RPBE on rescaled r2SCAN geometries gives Cl bound to the Si vacancy in trimolybdenum silicide in #223 (Cl coordinated by 12 Mo, vacancy formation energy included, Cl from HCl releasing H2, removed Si referenced to elemental Si) (remark: not checked against measurements) a dissolution energy neglecting zero-point vibrations of 6.11 eV and a solution energy including r2SCAN zero-point energy of 6.10 eV.
PBEsol on r2SCAN geometries predicts that substitutional Re on the Ti site (Re_Ti) in titanium nitride in #225 (remark: not checked against measurements) has a heat of solution of rhenium (references: bulk Re and bulk Ti) of 4.61 eV.